First-principles data

At the optB88-vdW//rev-vdW-DF2 level, Ir(CH2CHCHCH2)Cp adsorbed on Ir(111) precovered with 5.6 CO per nm² (1.61 nm² surface supercell) (remark: the same calculation in rev-vdW-DF2 missed its lab check on clean surfaces) shows a formation energy (against Ir(CH2CHCHCH2)Cp(g)) of -1.20 eV and a change in adsorption energy relative to the clean surface (positive = weaker binding) of -0.13 eV.

According to RPBE, Ta-segregated W(001)/TiN(001) coincidence interface (interfacial solute density of one atom per 0.80 nm², 8:9 surface cells in coincidence at 45°, TiN side strained by -0.2% and -0.2%) (remark: not checked against measurements; an idealized interface, with no sites tried inside the TiN) has a segregation energy at the most stable site, relative to a substitutional site in bulk W (negative = favorable segregation) of -0.10 eV.

At the r2SCAN level, the (Si_Zr–Ti_Zr) defect complex in monoclinic zirconium(IV) oxide (P21/c, monoclinic) (energetically preferred configuration in each charge state) (remark: not checked against measurements) shows a relaxation volume of the defect with charge 0 of -2.2 Å^3, a slope of the defect formation energy versus biaxial strain in the (001) plane (tensile positive) for charge state 0 of 239 meV/% and a formation energy change per unit tensile strain under [100] uniaxial stress, defect charge 0 of 39 meV/%.

At the HSE06 level, the (Ga_Zn–Li_Zn) defect complex in indium gallium zinc oxide (InGaZnO4) (P2/m, monoclinic) (Ga and Zn ordered in rows, charge +1, spin 1/2, about C1 symmetry, nucleus: Ga with 4 O at 1.83 to 1.88 Å, 2.65 Å from the atom with the most spin) shows a ⁶⁹Ga quadrupolar coupling constant CQ of -8.84 MHz, a quadrupole asymmetry parameter of 0.84, a local spin population from Voronoi analysis of -0.004 electrons, a spin-up minus spin-down s occupation in the atom's PAW sphere of -0.002 electrons, a p-projected spin magnetization within the atom's PAW sphere of -0.004 electrons and a d-orbital spin population in the atom's PAW sphere of 0.001 electrons.

According to r2SCAN, polar orthorhombic (Pca21) HfO2 with Sr on 6.25% of the cation sites and Nb on 12.5% of the cation sites (unstressed, a single quasi-random Hf26Nb4Sr2O64 supercell, uniform P reversal in which polar and spacer layers trade places) (remark: not checked against measurements) has a ferroelectric switching barrier of 29.6 meV per formula unit, an energy of the polarization-reversed state with respect to the starting state, for a fixed dopant arrangement of 5.4 meV per formula unit and a switched charge density along c divided by two (Ps) of 48.5 μC/cm2.

At the ωB97X-D3(BJ) level, the transition state of the gas-phase ligand exchange RhF6 + SiH3N(CH3)2 → Rh(N(CH3)2)F5 + SiH3F (quartet path) shows a magnitude of ν_imag of 172 cm^-1, a net charge of the first reactant fragment from Hirshfeld population analysis of -0.31 e and a Nα − Nβ on the first reactant fragment of 2.01.

According to PBEsol ΔSCF on r²SCAN+rVV10 geometries, a W atom (in F4W; bonded to 4 F, and to 2 O of the surface) of the adsorbed product of the step O-H* + O-WF5* → (O)2WF4* + HF (earlier: WF6 binds at O-H and loses F as HF) on silanol-terminated SiO2 (α-cristobalite, (101) face) with 4.9 single ≡Si–OH sites per nm² (at a coverage of 0.61/nm²) (remark: its lab check passed, but had no case like this; its calibration, in a metal, may not carry over; the product may have lower forms; less sure, as electrons probably drifted into a level that the hole pulls down; functionals disagree widely; less sure for a transition metal in a compound) has an EB(W 4f7/2) (adsorbate-free surface E_vac = 0, calibrated to one experimental line) of 42.90 eV.

At the harmonic transition-state theory on RPBE//rev-vdW-DF2 level, the reaction Zr(CH3)I3* + H* → ZrI3* + CH4* on Al-terminated D023-ZrAl3(110) shows a log10 of the forward rate constant in s⁻¹ at 200 °C, per site at unit coverages of 4.9, a log10 of the forward rate constant in s⁻¹ at 300 °C, per site at unit coverages of 6.4, a log10 of the forward rate constant in s⁻¹ at 400 °C, per site at unit coverages of 7.5 and a log10 of the site-normalized backward rate constant in s⁻¹ at unit coverages, 300 °C of 1.3.

At the B3LYP-D4/C-PCM level, the first transition state in the aqueous cleavage of the Si-Si bond of SiH(OSiH3)2-SiH3 (a cluster model of silicon's native oxide) by OH⁻ with N(CH3)4⁺ (3 further explicit waters, etchant at 1 mol/L, its parts already together, associative path; at this point: Si-O forms and H transfer) shows a Si-Si bond distance (bond to the leaving group) of 2.338 Å, a magnitude of the imaginary frequency ν‡ of 683 cm^-1, a Si···O distance for the bond being formed of 2.623 Å and an entering group–reaction centre–leaving group angle of 74 deg.

According to r²SCAN+rVV10 with HSE06 band edges, N_i in ordered Ga0.5Al0.5Sb (P-4m2, tetragonal) (ordered alloy, chemical potentials referenced to the elemental phases) (remark: a lower state may be missing; not checked against measurements) has a formation energy with the Fermi level at midgap of 1.22 eV and a favored charge state for the Fermi level at the gap center of 0.00 e.

According to HSE06, Cr_Al in 2H-aluminium nitride (net charge +1, S = 1 spin state, roughly trigonal (C_3v)) has a total spin population on the Al atoms of 0.06 electrons, a total spin population on the Cr atoms of 2.00 electrons and a total spin population on the N atoms of -0.06 electrons.

According to rev-vdW-DF2, a bilayer of GaSe-type GaInSe2 (Se-In-Ga-Se from the bottom) on ZrSe2 in AbC BaaB stacking (registry given bottom first, anions in caps, strained to a shared lattice constant a) (remark: not checked against measurements) has a valence band edge referenced to the upper vacuum level of -5.677 eV and a vacuum-aligned CBM (top-side vacuum reference) of -5.093 eV.

According to LAK with a full core hole on r²SCAN geometries, an O atom (neighbours Ga at 1.81 Å (which has 4 O), Zn at 1.89 Å (4 O), Ga at 1.90 Å (3 O); 2.96 Å from the defect) at an O vacancy (charge 0; the missing O was bonded to 1 Ga and 2 Zn; nearest metals Ga at 1.5 Å, Zn at 1.8 Å, Zn at 2.1 Å, Ga at 2.8 Å and Ga at 3.3 Å) in amorphous gallium zinc oxide with an atomic Ga:Zn ratio of 1:1 (remark: such values missed their lab check; a learned potential made the glass) has a defect-induced shift of the same atom's O K-edge onset of -0.74 eV and an O K-edge absorption centroid shift relative to the same atom without the defect of -0.03 eV.

According to HSE06, the (Si_Sb–H_i) defect complex in zincblende gallium(III) antimonide (F-43m, cubic) (energetically preferred configuration in each charge state) (remark: not checked against measurements) has a ΔEf (q = 0) at a hydrostatic volume change ΔV/V0 = -1.5% of -11 meV, a ΔEf (q = 0) at a hydrostatic volume change ΔV/V0 = +1.5% of 10 meV, a formation energy shift for q = 0 under -2% in-plane biaxial strain on (001), energetically preferred orientation of -20 meV, a formation energy shift for q = 0 under +2% in-plane biaxial strain on (001), energetically preferred orientation of 13 meV, a ΔE_form (-1% strain, uniaxial stress ∥ [110], q = 0, most stable orientation) of -14 meV and a ΔE_form (+1% strain, uniaxial stress ∥ [110], q = 0, most stable orientation) of -7 meV.

At the r2SCAN level, Sb_Ta in N3 Ta4 (I4/mmm, tetragonal) (NaCl-type lattice with ordered vacancies, most favourable of the nonequivalent sites) (remark: not checked against measurements; the ideal crystal is unstable in this method) shows a defect formation energy of dissolved Sb, chemical potentials fixed by bulk Sb and bulk Ta of 4.62 eV.

According to r²SCAN+rVV10 on rev-vdW-DF2 geometries, an ordered monolayer of the phosphonic acid C7H9O3P (R-PO(OH)2 → RPO3H* + ½ H2, R = benzyl) on bare Pt(111) surface (grafting density 3.75 molecules/nm², 1 per simulation cell) (remark: not checked against measurements; includes a rearrangement of the surface) has a SAM formation energy per molecule vs the unfunctionalized surface and gas-phase precursor (negative if exothermic) of -1.49 eV.

According to r²SCAN+rVV10, a shorted capacitor of tetragonal (P4mm) PbZr0.5Ti0.5O3 (001) between Rh-ended RhAl(001) electrodes (17 cation planes thick, ending in PbO, ordered alloy, CsCl-type RhAl strained to fit the film, abrupt single-domain model) (remark: the same calculation in HSE06 missed its lab check; the electrode is strained by up to 5.2%) has an n-type SBH (polarization away from the interface) of 1.43 eV, an n-type Schottky barrier with polarisation pointing towards the interface of 1.01 eV, a hole Schottky barrier height with polarization pointing away from the interface of 1.38 eV and an EF − EV at the interface that the polarisation points towards of 1.80 eV.

According to optB86b-vdW on r²SCAN geometries, In diffusing interstitially in dipalladium silicide (Pd2Si) (P-62m, hexagonal) (remark: not checked against measurements) has an energy barrier for migration parallel to [001] of 2.74 eV and a solution energy at the highest saddle point, relative to bulk In of 3.35 eV.

At the PW6B95-D3(BJ)//ωB97X-D3(BJ) level, the gas-phase protolysis TaBr2F3 + HF → TaBrF4 + HBr (remark: the same calculation in ωB97M-V missed its lab check on activation energies) shows a ΔH‡(298 K) relative to separated reactants on the singlet surface of -8.4 kJ mol⁻¹.

At the r²SCAN on r²SCAN+rVV10 geometries level, the reaction Si-H + HBr → Si-Br + H2 of one molecule with one Si-H bond in a-Si:H with C_H = 10 at.% (simulation cell: H12Si108) (attack on Si at one representative 1.5 Å bond, its nearest-neighbour distances being 1.50 Å to H and 2.33, 2.35 and 2.48 Å to Si, with the outgoing H attached to 1 Si) (remark: barely checked against measurements; a learned potential made the glass; some cells of the glass have a lower form; probably about 0.2 eV too low, to judge by coupled cluster on molecules) shows a saddle-point energy (isolated molecule + pristine glass taken as zero) of 1.52 eV.

According to RPBE ΔSCF on r²SCAN+rVV10 geometries, a surface Ni atom (bonded to 4 Si, and to O of the adsorbate; 0.2 Å above the adsorbate-free surface's top heavy atom) beside intact adsorbed Ti(OiPr)4 on bare NiSi(010), in the setting Pnma, whose b is the shortest axis (coverage 0.44 per nm²) (remark: its lab check passed, but had no case like this; the thin slab distorts; the surface is metastable, as it has a lower form; partly dissociated, with a bond stretched by over 18%; its calibration, in a metal, may not carry over) has a Ni 2p3/2 core-level binding energy relative to EF (calibrated against one experimental peak) of 852.95 eV.

At the r²SCAN (VASP) level, Ir substituting for Au at the (111) coherent twin boundary in gold (Au) (Fm-3m, cubic) (relative to the bulk site) (remark: not checked against measurements) shows a site energy at 0.0 Å from the fault center (hexagonal stacking) of 0.064 eV, an E_site at d = 2.4 Å from the fault center (cubic layer) of 0.043 eV and an E_site at d = 4.8 Å from the fault center (cubic layer) of 0.007 eV.

At the DD-r²SCAN level, Os_Al in sapphire (aluminum(III) oxide) (energetically preferred configuration in each charge state) (remark: the supercell may bias an open shell's anisotropy; not checked against measurements) shows a gradient of formation energy against tensile biaxial strain, (001) plane, charge +1, p-type limit (EF at VBM) of -112 meV/%, a strain derivative of the defect formation energy for uniaxial stress along [100] (tensile strain positive), charge state +1, EF at the VBM, minimum over defect orientations of -49 meV/% and a max ∂E_form/∂ε for [100] uniaxial stress, tension positive, maximum taken over orientations, charge state q = +1, εF = VBM of -22 meV/%.

At the PBEsol ΔSCF on r²SCAN+rVV10 geometries level, a Si atom (in Cl4Si2; bonded to Cl and Si, and to 3 N of the surface) of reacted Si2Cl6 (split into Cl4Si2 (on N and Si) and 2 × Cl (on Si)) on bare (0001) β-Si3N4 (at a coverage of 0.67/nm²) (remark: its lab check passed, but had no case like this; the surface is metastable, as it has a lower form; other products may be lower) shows an EB(Si 2p3/2) (adsorbate-free surface E_vac = 0, calibrated to one experimental line) of 108.26 eV and a Si 2p3/2 chemical shift referenced to the substrate's own Si 2p3/2 line of 1.53 eV.